First-principles data

With LDA, we obtain for scandium-doped ZrO₂, antipolar orthorhombic phase (Pbca), 12.5% of cation sites doped, 3.12% of oxygen sites vacant as compensation (coherent with the (001) plane of the polar phase at 0% biaxial strain, in its own most stable orientation, one SQS supercell (Zr₂₈Sc₄O₆₂)) (remark: not checked against measurements) a film energy relative to the polar orthorhombic phase (Pca2_1) film of -0.4 meV per formula unit.
With HSE06 on r2SCAN geometries, we obtain for an O atom (bonded to 4 In; 3.01 Å from the defect) at an O vacancy holding two H (charge 0; as two H on metals; the missing O was bonded to 3 In; nearest metals In at 2.2 Å, In at 2.3 Å, In at 2.4 Å, In at 3.2 Å and In at 3.2 Å) in glassy In₂O₃ (remark: such values missed their lab check; a learned potential made the glass) a C_Q(¹⁷O) of -2.37 MHz.
With HSE06 on r2SCAN geometries, we obtain for interstitial H at the core of the 30° Shockley partial dislocation with Zn core atoms in TeZn (space group F-43m, #216) (Burgers vector 1/6⟨112⟩, line along ⟨110⟩, glide plane (111), core structure: glide set, unreconstructed, one defect per 17.3 Å of line) (remark: not checked against measurements) a thermodynamically stable defect charge state at the core, midgap Fermi level of -1 e, a most stable charge state in the bulk with the Fermi level at mid-gap of 1 e and a Fermi level above the bulk VBM at which the defect in the bulk changes between charge states +1 and -1 of 1.14 eV.
With r2SCAN-D4//ωB97X-D3(BJ), we obtain for the reactant complex of the gas-phase oxidative addition Ru(Me-amd)2(CO) + HI → RuH(Me-amd)2I(CO) (singlet; Me-amd: N,N'-dimethylacetamidinate) (remark: not checked against measurements) a ΔH_298 with respect to the isolated reactants of -49.4 kJ mol⁻¹.
With r2SCAN, we obtain for interstitial Pd in rhombohedral YOF (space group R-3m) (remark: the spin is unsure; a lower state may be missing) a Pd local moment for q = +1 (PAW sphere) of 0.75 μB.
Calculations on Ca on the Al site neighboring a N vacancy defect in AlN (overall spin moment 1 μB when the defect charge is +1, 0 μB when it is 0) with r2SCAN + one-dimensional multiphonon theory with HSE06 coupling (remark: other routes probably dominate; such values missed their lab check badly, and real capture can be far faster) yield an electron-capture cross section of the +1 charge state at 300 K, direct multiphonon process of 1.5e-24 cm².
With ωB97M-V//ωB97X-D3(BJ), we obtain for the formation of Al(C₂H₄)(C₂H₅)₂ and NH₃ from Al(C₂H₅)₃ and NH₂ via gas-phase abstraction an Eckart tunnelling factor κ at 100 °C for the highest TS of 1, an Eckart tunnelling factor κ at 200 °C for the highest TS of 1, an Eckart tunnelling factor κ at 300 °C for the highest TS of 1 and an Eckart tunnelling factor κ at 400 °C for the highest TS of 1.
With rev-vdW-DF2, we obtain for an ordered monolayer of the amine C6H7N (R-NH2 → RNH2*, R = phenyl) on bare Mo(110) (3.58 molecules per nm², 1 per cell) (remark: not checked against measurements; a ring has leant over, and binds through its carbons) an average reaction energy per adsorbate (uncoated surface and gas as reference, negative = favourable) of -1.52 eV and an area-normalised energy of reaction between the uncoated substrate and the vapour (negative when exothermic) of -5.4 eV/nm².
Calculations on Hf on the Al site neighboring an O vacancy defect in theta-Al₂O₃ (space group C2/m, #12) (charge 0, spin 1/2, on the Al site with 6 O at a mean 1.93 Å and the O site with 3 Al at a mean 1.79 Å, about Cs symmetry, nucleus: Al with 3 O at 1.78 to 1.83 Å, 2.86 Å from the atom with the most spin, mean of 2 alike) with HSE06 yield a ²⁷Al CQ of 5.85 MHz, a quadrupole asymmetry parameter of 0.84, an atomic spin population (Voronoi partitioning) of 0.133 electrons, an integrated s spin density inside the atomic PAW sphere of 0.022 electrons, a p-projected spin magnetization within the atom's PAW sphere of 0.026 electrons and an integrated d spin density inside the atomic PAW sphere of 0.006 electrons.
Calculations on beryllium on the aluminum sublattice at the As-core 90° Shockley partial dislocation in AlAs (space group F-43m, #216) (Burgers vector 1/6⟨112⟩, line along ⟨110⟩, glide plane (111), core structure: glide set, with the double-period reconstruction, one defect per 16.1 Å of line) with dielectric-dependent r2SCAN hybrid on r2SCAN geometries (remark: the same calculation in r2SCAN missed its lab check in Si; includes the potential of a charged line, which depends on the cell) yield a binding energy to the dislocation in charge state -1 (positive = attractive) of 0.57 eV.
Calculations on an O atom (bonded to 2 In and 2 Zn; 3.90 Å from the defect) at an O vacancy (charge 0; the missing O was bonded to 3 In and 1 Zn; nearest metals In at 1.8 Å, In at 2.0 Å, Zn at 2.5 Å, In at 2.7 Å and In at 3.5 Å) in amorphous ternary oxide containing indium and zinc in a mole ratio of 1 to 3 with r2SCAN (remark: not checked against measurements; a learned potential made the glass; it may ionize in a larger cell; with the core hole its sign may differ) yield an O 1s BE shift (initial state only) vs. mean O BE of the defect-free film of 0.02 eV and a ΔEB(O 1s, initial state) with respect to the same site in the defect-free cell of -0.16 eV.
With LDA on rescaled PBEsol geometries, we obtain for a kink in the B step (close-packed, with a triangular microfacet) on the (111) surface of Pt (space group Fm-3m) (unreconstructed, from the vicinal (17 19 9) surface with kinks 12.5 Å apart and terraces 8.0 Å wide) (remark: the same calculation in r2SCAN+rVV10 missed its lab check; not converged with the slab's thickness or the k-mesh) a kink creation energy of 321 meV, a mean thermal kink spacing x0 (independent-kink estimate, 25 °C) of 36000 nm, a mean thermal kink spacing x0 (independent-kink estimate, 200 °C) of 360 nm and a mean thermal kink spacing x0 (independent-kink estimate, 400 °C) of 35 nm.
With TASK, we obtain for V_W in the near-interface region of amorphous HfO₂ on a WS₂ monolayer (3.1 Å inside the 1L-WS₂ from interface 2, site with 6 bonds to S) (remark: one site in one model; the carrier is trapped on other atoms nearby; the same calculation in HSE06 missed its lab check) a Fermi level at the -1/-2 charge-state crossover, relative to the monolayer WS₂ VBM of 1.32 eV.
Calculations on an antiparallel bilayer of H-WTe2 on PtS2 with its upper layer shifted 5/12 of the cell's long diagonal from AbC CbC stacking (sites lettered from the bottom, anions in capitals, strained to a common lattice, AbC AcA is at 1/3) with r2SCAN+rVV10 (remark: not checked against measurements) yield an energy relative to AbC AcA stacking of 16.13 meV per unit cell, an interlayer distance between facing atomic planes of 3.253 angstrom and an electrostatic potential step Δφ across the slab (vacuum above minus below) of 357.3 mV.
With ωB97M-V/C-PCM//B3LYP-D4, we obtain for Sn–O bond cleavage in Sn(OH)-OSnOH (a cluster model of SnO) by H₃PO₄ in aqueous solution (3 additional explicit water molecules, 1 M etchant, pathway in which the metal first binds the incoming group) (remark: this method missed its lab check; the change with temperature is unreliable; rough, as its top isn't a saddle; the metal has fewer neighbors than in many solids, so may react far more easily than its film; the metal may hold too few waters; ωB97M-V's barriers on metals are below measured ones; forms with a further bridge, which can be much lower, were left out) a base-10 logarithm of the per-bond Eyring rate in s⁻¹ at 80 °C and an etchant concentration of 1 mol L⁻¹ of 8.2 and a base-10 logarithm of the per-bond Eyring rate in s⁻¹ at 160 °C and an etchant concentration of 1 mol L⁻¹ of 8.8.
Calculations on an ordered monolayer of the amine C4H11N (R-NH2 → RNH2*, R = butyl) on bare rutile GeO₂(110) (2.8 × 10¹⁴ molecules/cm², 1 per cell) with BEEF-vdW on rev-vdW-DF2 geometries (remark: not checked against measurements; sensitive to the slab's thickness) yield an average reaction energy per adsorbate (uncoated surface and gas as reference, negative = favourable) of -1.58 eV.
With RPBE on r2SCAN geometries, we obtain for Sn on Ti's site in amorphous Ti35Al15N50 (mean over sites) (remark: not checked against measurements; a learned potential made the glass; some hops don't start from their lowest state; some hops end in hardly any well; sites were chosen for an easy hop of the host's atom) an Em into a neighbouring V_Ti of 0.69 eV.
Calculations on Cl on the C site in B₄C (space group Cm, #8) (substitutional site 2a, coordination number 4 with B ligands, mean bond length at the site 1.56 Å) with HSE06 yield a no-phonon line energy for electron trapping by the defect in charge state +3 of 1.99 eV, a relaxation energy for electron capture in charge state +3 of 0.20 eV, a mean phonon energy of the q → q − 1 electron-capture transition with q = +3 of 80 meV, a lower-bound Huang-Rhys factor for capture of an electron by the defect with charge +3 of 2.5, a configuration-coordinate crossing-point barrier for electron capture by the +3 charge state of 4.05 eV and a free-to-bound emission peak (radiative electron capture, initial q = +3) of 1.79 eV.
Calculations on the band of the antisymmetric deformation of CH3 bonded to C (12 modes per cell) at the reacting site after the step O-H* + Hf(OiPr)4 → O-Hf(OiPr)3* + iPrOH on Q³ α-cristobalite SiO₂(101) surface (4.9 SiOH nm⁻²) (supercell cross-section 1.6 nm²) with rev-vdW-DF2 (remark: such values missed their lab check in r2SCAN+rVV10; the product may have lower forms) yield a harmonic band position averaged over modes with intensities as weights of 1440 cm^-1.
Calculations on an Al vacancy near the interface of Al₀.₂₅Ga₀.₇₅N strained in-plane to the GaN(0001) lattice (3.5 Å deep in Al₀.₂₅Ga₀.₇₅N, from interface 2 (N-polar (000-1) GaN against Al₀.₂₅Ga₀.₇₅N), 4-fold N coordinated) with HISS (remark: one site in one model; a broken-symmetry spin state; the same calculation in HSE06 missed its lab check) yield an effective U for charge state 0 of 0.24 eV.
Calculations on the Si-doped Σ13 (431)[-111] symmetric tilt grain boundary of bcc W (substituted for W, areal solute concentration 3.91 atoms/nm²) with r2SCAN (remark: the solute changed the boundary's structure) yield a closest Si-W approach of 2.47 angstrom, a nearest-neighbor Si-Si distance (shortest) of 2.74 angstrom, a silicon solute charge by Bader partitioning of -0.53 e and a change in grain boundary normal expansion with respect to the clean boundary of -0.19 angstrom.
Calculations on Fe on the Ga site neighboring Sc on the Ga site in GaN (charge 0, spin 5/2, about C1 symmetry, nucleus: Ga with 4 N at 1.94 to 1.95 Å, 3.21 Å from the atom with the most spin) with HSE06 (remark: the sign means little, as η is near 1) yield a ⁶⁹Ga quadrupole coupling constant of -1.87 MHz and a quadrupole asymmetry parameter of 0.97.
Calculations on the reaction Sc(Me-amd)Cp2* → ScCp2* + Me-amd* on Al/Sc-terminated Al3Sc(111) precovered with 6.9 CH3 per nm² (2.03 nm² cell, Me-amd: N,N'-dimethylacetamidinate) with rev-vdW-DF2 (remark: this method missed its lab check on clean surfaces' barriers; the layer rearranges into a higher form than its reference, and a lower one may exist; DFT didn't follow the whole path) yield an activation energy (Ea) relative to the adsorbed reactant state of 2.74 eV and a transition-state energy relative to the gas-phase reactant of 2.05 eV.
Calculations on an O atom (bonded to H and C; donating an H bond to O) of intact adsorbed acetylacetone (enol) on fluorinated monoclinic HfO₂(001) surface with 7.6 bridging F atoms per nm² (0.95 nm⁻² coverage) with r2SCAN ΔSCF on r2SCAN+rVV10 geometries (remark: not checked against measurements; one of several forms of this termination; the surface is metastable, as it has a lower form) yield a core-level O 1s binding-energy shift relative to O bonded to H and C in gaseous Hacac of 0.93 eV, an initial-state part of the O 1s shift (relative to O bonded to H and C in gaseous Hacac) of 1.94 eV and a final-state (screening) part of the O 1s shift (relative to O bonded to H and C in gaseous Hacac) of -1.01 eV.
Calculations on the intermediate of H₃PO₄-mediated Si-N bond scission in Si(OH)₃-NH₂ (silicon nitride cluster model) in aqueous solution (6 further explicit waters, etchant at 1 mol/L, associative path; at this point: adduct) with ωB97M-V/SMD//B3LYP-D4 yield a Si(central)–N(leaving) Wiberg index of 0.42, an intrinsic atomic orbital (IAO) charge on the Si center of 1.85 e and an IAO atomic charge on the departing N atom of -0.77 e.
Calculations on an O interstitial near the HfO₂/GaN(0001) interface (0.5 Å into the GaN from interface 1, the Ga face, (0001), of GaN against HfO2, bonded to 4 Ga at charge +1, bonded to 1 Ga + 1 Hf + 1 N at charge 0) with TASK (remark: one site in one model; includes a wider rearrangement of the stack; the defect moves or rebonds away from this site; its depth differs with its charge; the same calculation in HSE06 missed its lab check) yield an energy of the +1/0 transition level relative to the valence-band edge of GaN of 0.97 eV.
Calculations on interstitial Au in AlSb (space group F-43m) with DD-RSH-CAM (remark: a lower state may be missing; a charge may not be stable; this method missed its lab check on levels) yield a zero-phonon line energy E_ZPL for capture of a hole by the defect with charge 0 of 1.03 eV, an E_rel (h⁺ capture at q = 0) of 0.15 eV, an average phonon energy for hole capture in charge state 0 of 31 meV, a classical NMP hole-capture barrier (initial charge state 0) of 1.31 eV, a peak emission energy Eem for hole capture at charge 0 (if radiative) of 0.88 eV and a photoluminescence linewidth at 300 K for recombination of a valence-band hole with the defect in charge state 0 of 0.22 eV.
With r2SCAN, we obtain for an O atom (neighbours Ga at 1.86 Å (which has 4 O), In at 2.11 Å (5 O), In at 2.11 Å (6 O); 2.78 Å from the defect) at an O vacancy (charge +2; the missing O was bonded to 3 In and 1 Ga; nearest metals In at 2.4 Å, Ga at 2.5 Å, In at 2.5 Å, In at 2.6 Å and Ga at 3.3 Å) in amorphous ternary oxide containing indium and gallium in a mole ratio of 2 to 1 (remark: not checked against measurements; a learned potential made the glass; includes a lasting rearrangement of the glass; without the cell's charged background, about 0.2 eV higher per unit of positive charge; with the core hole its sign may differ) an O 1s BE shift (initial state only) vs. mean O BE of the defect-free film of 0.42 eV and a ΔEB(O 1s, initial state) with respect to the same site in the defect-free cell of 0.57 eV.
Calculations on an O atom (neighbours In at 2.04 Å (which has 5 O), In at 2.10 Å (5 O), In at 2.10 Å (5 O); 3.03 Å from the defect) at an O vacancy (charge +2; the missing O was bonded to 4 In and 1 Zn; nearest metals Zn at 2.3 Å, In at 2.4 Å, In at 2.4 Å, In at 2.5 Å and In at 2.8 Å) in amorphous ternary oxide containing indium and zinc in a mole ratio of 2 to 1 (1 eV broadening, energies calibrated against the measured ZnO peak) with LAK with a full core hole on r2SCAN geometries (remark: such values missed their lab check; a learned potential made the glass; includes a lasting rearrangement of the glass) yield an O K-edge absorption onset at a cross section of 0.25 Mb of 530.95 eV, a centroid energy of the O K-edge absorption spectrum between 528 and 548 eV of 538.51 eV, a X-ray absorption peak energy Ep (O K edge, 1st of 4 peaks) of 532.3 eV, an energy of the 2nd of 4 peaks in the O K-edge XANES of 537.5 eV, an E_peak (O K-edge absorption, peak 3 of 4) of 541.5 eV and an O K-edge XAS peak position (4th of 4 peaks) of 545.3 eV.
With dielectric-dependent r2SCAN hybrid on r2SCAN geometries, we obtain for interstitial magnesium atom at a 90° Shockley partial dislocation in Si (space group Fd-3m, #227) (Burgers vector 1/6⟨112⟩, line along ⟨110⟩, glide plane (111), core structure: glide set, with the single-period reconstruction, one defect per 15.4 Å of line) (remark: the same calculation in r2SCAN missed its lab check; the clean core has a lower form, which was corrected for) a binding energy to the dislocation (positive = attractive) for a mid-gap Fermi level, charge state +1 at the core and +2 in the bulk of 0.85 eV.
With HSE06 ΔSCF, we obtain for an O atom (bonded to 2 Si at 1.59 to 1.70 Å with an angle of 151°; 3.8 Å from the defect's centre; 0.2 Å into the Si from the interface) at a Si vacancy (charge +1; spin moment 1 μB; 3.4 Å into the Si from the interface) in a stack of SiO₂/Si(001) (model 3) (remark: atoms' shifts narrowly missed their lab check; one small model of the interface; the mean of any spin-split line; atoms move off their sites; the defect has rebonded away from its first site) an O 1s core-level shift relative to the same atom in the defect-free structure of 1.23 eV.
With PBEsol on HSE06 geometries, we obtain for Al on the Zr site neighboring Cl on the O site in m-O₂Zr (charge +1, spin 1/2, on the O site with 3 Zr at a mean 2.09 Å, about C1 symmetry, nucleus: Zr with 7 O at 2.01 to 2.41 Å, 2.17 Å from the atom with the most spin) (remark: this charge is never the stable one; the isotropic part is numerically unsure by about 3 MHz; the isotropic part lacks core polarization) an isotropic hyperfine parameter a for zirconium-91 of 9.37 MHz.